Compound  Symmetry  Case  Theory  Result
tetragonal CuBe2GaTe4  #121  -  HSE06  computed least direct gap 2.33 eV
orthorhombic Zn3TeS2  #36  -  r2SCAN  binding energy of a hydrogen-like donor 26.9 meV; orbital radius of a hydrogen-like donor 28.3 Å; static permittivity that screens a point charge 9.4
triclinic Mn2Al13(012) slab  #2  -  r2SCAN  surface energy 1.11 J/m²
trigonal BaBi2O6  #162  V_Bi⁰ defect, Bi-rich  r²SCANh  formation energy 6.61 eV
tetragonal HfMoN  #129  -  r2SCAN  density 12.15 g/cm³; energy above competing phases 35 meV/atom; cohesive energy 6.87 eV/atom; states at Fermi level 0.35 per eV per atom
Cu8Mg4Ge4PTe15  Cm  (110) surface  r2SCAN  surface energy 0.41 J/m²
orthorhombic Ag2FeSnSe4  #31  -  r2SCAN  volume 26.3 Å³ per atom
triclinic Y2Ge3  #2  -  r2SCAN  net magnetic moment 0.00 μB per atom
monoclinic GaNbO3  #12  -  HSE06  computed least direct gap 2.82 eV; computed band gap with spin-orbit coupling 2.57 eV; density 4.01 g/cm³; energy above competing phases 157 meV/atom
trigonal Tl6SeS2  #157  -  r²SCAN+rVV10  bulk modulus 23 GPa
tetragonal Cs2K4Zn2O5(101) slab  #136  -  r2SCAN  ionization potential 2.40 eV
calcite-type TiBO3(10-14) slab  -  -  r2SCAN  ionization potential 4.06 eV